Simulation summary

compound; space group; case; theory; remark; result
a-InZnO (In:Zn = 1:2); -; "O atom (bonded to 4 Zn; to 1 In and 4 Zn without the defect; 2.63 Å from the defect) at an O vacancy holding one H (charge -1; as H on metal; the missing O was bonded to 3 Zn; nearest metals Zn at 1.7 Å, Zn at 1.7 Å, Zn at 2.8 Å, Zn at 3.1 Å and In at 3.1 Å)"; HSE06 on r2SCAN geometries; "such values missed their lab check; a learned potential made the glass; it may ionize in a larger cell; metals trap two of the electrons, and in HSE06 such forms are almost never as stable as charge +1; includes a lasting rearrangement of the glass; the sign means little, as η is near 1"; quadrupole coupling C_Q of ¹⁷O -2.11 MHz
NTi2; P42/mnm; vacancy-mediated potassium diffusion, on Ti's site, paired with a vacancy of Ti; optB86b-vdW on r2SCAN geometries; "not checked against measurements; activation energies built on it missed their lab check"; "migration barrier (along [001]) 3.05 eV; upper bound on the migration barrier (in all three dimensions) 3.47 eV; top of the highest hop in which the guest moves (above the lowest guest-vacancy pair) 3.05 eV"
β-Si3N4(0001) with NH2 and NH coverages of 6.0 and 6.0 nm⁻²; -; band of the Si-N stretch of NH2 bonded to Hf and Si (4 modes per cell) at the reacting site before the step N-H* + N-HfCl3* → (N)2HfCl2* + HCl (earlier: HfCl4 binds at N-H and loses Cl as HCl), 1.5 nm² cell; rev-vdW-DF2; such values missed their lab check in r2SCAN+rVV10; harmonic wavenumber (intensity-weighted mean) 778 cm-1
ScF3(100) (6-fold coordinated site); -; reaction Sc* + 3 F* + 2 HBr(g) → Sc vacancy + ScFBr2(g) + 2 HF(g) at a top Sc atom (originally bonded to 6 F), 1.62 nm² cell; rev-vdW-DF2//r2SCAN+rVV10; "r2SCAN+rVV10 missed its lab check on which materials etch; includes a rearrangement of the surface; the vacancy's form may be peculiar to r2SCAN+rVV10"; overall reaction energy per atom removed 4.64 eV
bare (10-10)-oriented GaN surface; -; recoil ejection of N from the surface, kick along the outward normal to the N atom, which has 4 N-Ga bonds to the surface and lies 0.91 Å below the highest atom, 0.99 nm² cell at 0 K; PBEsol on r2SCAN geometries; not checked against measurements; frozen-atom removal energy (to take neutral N far away with every atom frozen) 8.61 eV
hydroxyl-terminated wurtzite ZnO(0001) with bridging OH at a surface density of 5.6 nm⁻²; -; "surface Zn atom (bonded to 3 O, and to O of the adsorbate; 1.3 Å below the adsorbate-free surface's top heavy atom) beside the adsorbed product of the step O-SnMe3* + H2O → O-SnMe2(OH)* + CH4 (earlier: SnMe4 binds at O-H and loses Me as CH4), coverage 0.92 per nm²"; r2SCAN on r2SCAN+rVV10 geometries; "the slab has an unscreened polarization field; the product may have lower forms"; "Bader charge of Zn (ground state) 1.28 e; Bader charge of Zn (with the core hole, counting its charge) 1.87 e"
intermediate of the gas-phase ligand exchange Rh(Me-amd)(CO)2 + SiH3N(CH3)2 → Rh(N(CH3)2)(CO)2 + SiH3N(C(CH3)(NCH3))(CH3); -; "singlet, with both the old and the new bonds; Me-amd: N,N'-dimethylacetamidinate"; ωB97X-D3(BJ); -; "entropy at 298 K and 1 bar relative to the separated reactants -232.2 J/(mol K); total Hirshfeld charge on the first reactant's atoms 0.22 e"
hydroxylated (-111) surface of monoclinic HfO2 (2.3 terminal OH/nm², 2.3 bridging OH/nm², 2.3 H2O/nm²); -; "surface O atom (bonded to H and Hf, and to Ga of the adsorbate; accepting an H bond from O; 0.3 Å below the adsorbate-free surface's top heavy atom) beside the adsorbed product of the step O-H* + GaMe3 → O-GaMe2* + CH4, coverage 0.76 per nm²"; HSE06 ΔSCF on r2SCAN+rVV10 geometries; "its lab check passed, but had no case like this; the product may have lower forms"; "core-level O 1s binding energy (from the vacuum level of the adsorbate-free surface, calibrated to one measured line) 536.61 eV; core-level O 1s binding-energy shift (relative to the substrate's own line) 1.89 eV"
a single Co adatom on two layers of pseudomorphic Co on Rh(111); -; -; RPBE; "not checked against measurements; it's partly embedded in the top layer; the added element's arrangement is assumed"; "hopping diffusion barrier in the easiest direction 0.128 eV; barrier for exchange with a surface atom 0.485 eV"
amorphous InGaZnO_x (In/Ga/Zn molar ratio 5/1/6); -; "Zn atom (bonded to 4 O; 2.38 Å from the defect) at interstitial H (charge -1; as a hydroxyl; nearest metals Zn at 2.4 Å, Zn at 2.4 Å, In at 2.6 Å, In at 2.7 Å and Ga at 3.1 Å)"; LAK on r2SCAN geometries; "such values missed their lab check; a learned potential made the glass; it may ionize in a larger cell; metals trap two of the electrons, and in HSE06 such forms are almost never as stable as charge +1"; quadrupole coupling C_Q of ⁶⁷Zn 19.4 MHz
H-terminated Si(110) with one H per top-layer Si atom; -; "etch step (*Si)(*SiH)Si(OH)2 + OH(g) → Si-O-Si, with the radical bridging the two atoms whose bond has parted (OH• breaking the Si-Si chain bond; once the site has reacted with 1 H2O), 1.25 nm² cell"; RPBE//r2SCAN+rVV10; not checked against measurements; reaction energy (from the separated reactants to the product) -1.83 eV
Al3Nb; I4/mmm; niobium-site silver (Ag_{Nb}); r²SCAN; -; "Bader charge of Ag -1.11 e; magnetic moment of Ag 0 μB; relaxation volume 3.0 Å³; shortest Ag-Al distance 2.71 Å"
InP; -; complex formed by indium-site magnesium and the phosphorus vacancy (Mg_{In}–V_{P}), charge +1, spin 1/2, about C3v symmetry, nucleus: In with 4 P at 2.55 to 2.59 Å, 4.03 Å from the atom with the most spin, mean of 3 alike; r2SCAN on HSE06 geometries; "this charge is never the stable one; the isotropic part lacks core polarization; in a test radical the isotropic part was over 25% off the all-electron value"; "isotropic ¹¹⁵In hyperfine coupling a 26.7 MHz; axial ¹¹⁵In hyperfine coupling b (A∥ = a + 2b) 2.98 MHz"
the gas-phase dissociation SeMe(NEt2) → Se(NEt2) + CH3; -; -; ωB97M-V//ωB97X-D3(BJ); not checked against measurements; bond dissociation energy at 0 K 2.20 eV
elementary step MoF5* → MoF4* + F* on Mo3Si(110) (Si termination) with CH3 pre-adsorbed at 5.9 per nm²; -; 1.35 nm² cell; harmonic transition-state theory on rev-vdW-DF2; "this method missed its lab check on clean surfaces' barriers; the layer rearranges into a higher form than its reference, and a lower one may exist; the surface itself rearranges; may be too fast, as any rise to the separated fragments isn't counted; further bonds break past the saddle"; "log10 of the forward rate constant in s⁻¹ (200 °C) 9.7; log10 of the forward rate constant in s⁻¹ (300 °C) 10.3; log10 of the forward rate constant in s⁻¹ (400 °C) 10.7"
transition state for diffusion of O into the Si-terminated hexagonal MoSi2(10-11) surface; -; the most weakly bound atom of an adsorbed layer of 5.6 O atoms/nm² (4 per cell), with the others left on the surface, between its most stable site up to 2.15 Å deep and that 2.15 to 4.3 Å deep; rev-vdW-DF2; -; "largest displacement of a host atom (in the cell, from all its O atoms together) 1.15 Å; strain energy of the host lattice (in the cell, from all its O atoms together) 3.24 eV"
amorphous InGaZnO_x (In/Ga/Zn molar ratio 1/4/1); -; O atom (neighbours Ga at 1.86 Å (which has 4 O), In at 2.05 Å (5 O), In at 2.16 Å (5 O)), defect-free, quenched sample 7; r2SCAN ΔSCF; "not checked against measurements; a learned potential made the glass"; core-level O 1s binding-energy shift (relative to its element's mean in the defect-free film) 0.03 eV
rearranged form of hydroxylated tetragonal SrTiO3(001), SrO-ended, with OH that bridge two Sr and lattice OH, after adsorbing 1.7 HF per nm²; -; removal of one surface atom as SrF2(g), 1.21 nm² cell; rev-vdW-DF2//r2SCAN+rVV10; "not checked against measurements; an upper bound"; removal energy (at the easiest site found, with any ligands taken from the surface) 4.19 eV
Na-doped tetragonal (P42/nmc) Hf0.5Zr0.5O2 with Na on 6.25% of cation sites and compensating vacancies on 4.69% of O sites; -; stress-free, one quasi-random Hf15Zr15Na2O61 cell; r2SCAN+rVV10; the tetragonal cell is distorted, and is tetragonal only on average; "effective coordination number of O 3.4; mean bond length of O 2.145 Å"
AlN; -; complex formed by nitrogen-site oxygen and nitrogen-site sulfur (O_{N}–S_{N}), in its lowest form at each charge; HSE06; "the pair may not be bound; its two charges lie on unlike sites or axes; not checked against measurements"; "transition level above valence band (+2/0) 4.31 eV; pressure coefficient of the transition level's height above the valence band (+2/0) 17 meV/GPa; pressure coefficient of the transition level's depth below the conduction band (+2/0) 27 meV/GPa"
the reaction ScCl3* + Si* → ScCl2* + SiCl* on Sc/Si-terminated ScSi(010) (axes c < a < b); -; -; harmonic transition-state theory on optB88-vdW//rev-vdW-DF2; "the same calculation in rev-vdW-DF2 missed its lab check on barriers; a bond is so stretched that an adsorbate may be little more than its pieces; close to its periodic image, so may depend on the cell's size"; log10 of the backward rate constant in s⁻¹ (300 °C, per site at unit coverages) 5.3
extra Pb atom in organosilicate glass (SiCOH) with CH2 as a quarter of its bridges; -; mean over cells' lowest sites; r²SCAN; "not checked against measurements; the glass is a bond-switching model"; "transition level above valence band (+2/+1) 1.53 eV; transition level above valence band (+1/0) 2.51 eV"
HfH(NH2)Cp adsorbed on Hf/N-terminated HfN(100); -; -; rev-vdW-DF2; this method missed its lab check; formation energy (against Hf(s), CH4(g), NH3(g) and H2(g)) 1.89 eV
CH2CH2OH adsorbed on the (0001) surface of ruthenium precovered with 0.6 p-cymene per nm²; -; 1.59 nm² cell, cymene: p-cymene; r2SCAN+rVV10//rev-vdW-DF2; the same calculation in rev-vdW-DF2 missed its lab check on clean surfaces; formation energy (against CH4(g), H2O(g) and H2(g)) 1.40 eV